Task: estimate the DD-r²SCAN result for interstitial Al in α-Al2O3 (space group R-3c) (net spin 0 μB at charge +3 and 1 μB at charge +2) (remark: one charge is never the lowest (negative U); such values missed their lab check).
Answer: E(q = +3, R<sub>eq</sub> of q = +2) − E(q = +3, R<sub>eq</sub> of q = +3) 3.34 eV, mean number of phonons emitted (Huang–Rhys factor) on relaxing in charge state +3 from the charge +2 geometry 52, energy of the effective phonon mode at charge +3, 1D configuration coordinate for the +3/+2 transition 61 meV, energy of the effective phonon mode at charge +2, 1D configuration coordinate for the +3/+2 transition 58 meV and FWHM at 0 K of the luminescence from hole capture by a centre of charge +2 0.97 eV

Q: What does HSE06 give for an As vacancy neighboring a H interstitial defect in gallium arsenide (GaAs) (net spin 0 μB at charge 0 and 1 μB at charge -1, in a metastable form at charge 0 and -1) (remark: one charge is never the lowest (negative U); such values missed their lab check)?
A: The E(q = 0, R<sub>eq</sub> of q = -1) − E(q = 0, R<sub>eq</sub> of q = 0) is 0.40 eV, the mean number of phonons emitted (Huang–Rhys factor) on relaxing in charge state 0 from the charge -1 geometry is 34, the energy of the effective phonon mode at charge 0, 1D configuration coordinate for the 0/-1 transition is 11 meV, the energy of the effective phonon mode at charge -1, 1D configuration coordinate for the 0/-1 transition is 12 meV and the FWHM at 0 K of the luminescence from hole capture by a centre of charge -1 is 0.13 eV.

Task: estimate the DD-r²SCAN result for substitutional P on the C site neighboring substitutional Sc on the Si site in 4H-silicon carbide (on the quasi-cubic site of C and the quasi-cubic site of Si, net spin 1 μB at charge +1 and 0 μB at charge 0) (remark: such values missed their lab check).
Answer: E(q = +1, R<sub>eq</sub> of q = 0) − E(q = +1, R<sub>eq</sub> of q = +1) 0.36 eV, mean number of phonons emitted (Huang–Rhys factor) on relaxing in charge state +1 from the charge 0 geometry 5.8, energy of the effective phonon mode at charge +1, 1D configuration coordinate for the +1/0 transition 53 meV, E(q = 0, R<sub>eq</sub> of q = +1) − E(q = 0, R<sub>eq</sub> of q = 0) 0.44 eV, mean number of phonons emitted (Huang–Rhys factor) on relaxing in charge state 0 from the charge +1 geometry 6.9 and energy of the effective phonon mode at charge 0, 1D configuration coordinate for the +1/0 transition 57 meV

Task: estimate the HISS result for substitutional P on the Si site neighboring a H interstitial defect in alpha-quartz silica (space group P3<sub>2</sub>21, trigonal) (net spin 0 μB at charge 0 and 1 μB at charge -1) (remark: one charge is never the lowest (negative U); from an extrapolated curve; such values missed their lab check).
Answer: E(q = -1, R<sub>eq</sub> of q = 0) − E(q = -1, R<sub>eq</sub> of q = -1) 3.97 eV

Task: estimate the HSE06 result for Ti on Hf's site next to interstitial N in monoclinic HfO2 (space group P21/c) (net spin 0 μB at charge -1 and 1 μB at charge -2, in a metastable form at charge -1) (remark: one charge is never the lowest (negative U); such values missed their lab check).
Answer: E(q = -1, R<sub>eq</sub> of q = -2) − E(q = -1, R<sub>eq</sub> of q = -1) 0.93 eV, mean number of phonons emitted (Huang–Rhys factor) on relaxing in charge state -1 from the charge -2 geometry 17, energy of the effective phonon mode at charge -1, 1D configuration coordinate for the -1/-2 transition 48 meV, E(q = -2, R<sub>eq</sub> of q = -1) − E(q = -2, R<sub>eq</sub> of q = -2) 0.96 eV, mean number of phonons emitted (Huang–Rhys factor) on relaxing in charge state -2 from the charge -1 geometry 18 and energy of the effective phonon mode at charge -2, 1D configuration coordinate for the -1/-2 transition 46 meV

Task: estimate the HSE06 result for substitutional As on the Ga site in gallium phosphide (GaP) (net spin 1 μB at charge +1 and 0 μB at charge 0) (remark: such values missed their lab check).
Answer: E(q = +1, R<sub>eq</sub> of q = 0) − E(q = +1, R<sub>eq</sub> of q = +1) 0.18 eV, mean number of phonons emitted (Huang–Rhys factor) on relaxing in charge state +1 from the charge 0 geometry 6.3, energy of the effective phonon mode at charge +1, 1D configuration coordinate for the +1/0 transition 27 meV, E(q = 0, R<sub>eq</sub> of q = +1) − E(q = 0, R<sub>eq</sub> of q = 0) 0.18 eV, mean number of phonons emitted (Huang–Rhys factor) on relaxing in charge state 0 from the charge +1 geometry 6.4 and energy of the effective phonon mode at charge 0, 1D configuration coordinate for the +1/0 transition 27 meV

Q: What does DD-r²SCAN give for As on Zr's site in monoclinic ZrO2 (space group P21/c) (net spin 0 μB at charge +1 and 1 μB at charge 0) (remark: one charge is never the lowest (negative U); such values missed their lab check)?
A: The E(q = +1, R<sub>eq</sub> of q = 0) − E(q = +1, R<sub>eq</sub> of q = +1) is 2.15 eV and the E(q = 0, R<sub>eq</sub> of q = +1) − E(q = 0, R<sub>eq</sub> of q = 0) is 2.22 eV.

Q: What does HISS give for Cr on Al's site in wurtzite AlN (space group P63mc) (net spin 1 μB at charge +2 and 2 μB at charge +1) (remark: such values missed their lab check)?
A: The E(q = +2, R<sub>eq</sub> of q = +1) − E(q = +2, R<sub>eq</sub> of q = +2) is 0.80 eV, the mean number of phonons emitted (Huang–Rhys factor) on relaxing in charge state +2 from the charge +1 geometry is 8.8, the energy of the effective phonon mode at charge +2, 1D configuration coordinate for the +2/+1 transition is 85 meV, the E(q = +1, R<sub>eq</sub> of q = +2) − E(q = +1, R<sub>eq</sub> of q = +1) is 0.84 eV, the mean number of phonons emitted (Huang–Rhys factor) on relaxing in charge state +1 from the charge +2 geometry is 9.4 and the energy of the effective phonon mode at charge +1, 1D configuration coordinate for the +2/+1 transition is 84 meV.